First-principles data

Crystal & Space group & System & Theory & Result \\
\hline
Bi2TiO5 & Cmc21 & electrons & r²SCAN+SOC & Seebeck coefficient (1e+18 cm⁻³ doping, 300 K) -453 μV K⁻¹; Seebeck coefficient (1e+19 cm⁻³ doping, 300 K) -260 μV K⁻¹; Seebeck coefficient (1e+20 cm⁻³ doping, 300 K) -102 μV K⁻¹; Seebeck coefficient (1e+21 cm⁻³ doping, 300 K) -19 μV K⁻¹ \\
zinc-blende HgSe & F-43m & hole carriers & HSE06+SOC & max. power factor/τ (T = 300 K) 6.5 ×10¹⁰ W/(m K² s); max. power factor/τ (T = 600 K) 24 ×10¹⁰ W/(m K² s); max. power factor/τ (T = 900 K) 49 ×10¹⁰ W/(m K² s) \\
La2Hf2O7 & P21 & - & DFT-r2SCAN & electron–LO-phonon coupling constant αe 7.70; mean energy of the longitudinal polar phonons 60 meV \\
beta-Y₂Si₂O₇ & - & - & DFT-r2SCAN & rms displacement of Y along the a axis at 298 K 0.063 Å; r.m.s. amplitude of vibration of yttrium parallel to the b axis at 298 K 0.066 Å; √⟨u_c²⟩ of Y at 298 K 0.077 Å; rms displacement of Si along the a axis at 298 K 0.060 Å; r.m.s. amplitude of vibration of silicon parallel to the b axis at 298 K 0.071 Å; √⟨u_c²⟩ of Si at 298 K 0.061 Å \\